DFT results

VCo3Al2 in P4/mmm, +1.2% uniaxial strain along [001]
functional: DFT (PBEsol)
mean transverse normal strain: -0.465 %

Al5N2P2Sb in #160, +1.5% [11-20] uniaxial strain
functional: DFT (r2SCAN)
mean transverse normal strain: -0.469 %